Calculated properties

Al3YC3 (space group P63/mmc, #194) / r2SCAN+rVV10, averaged at 300 K / mean hole effective mass m_h* 0.37 m0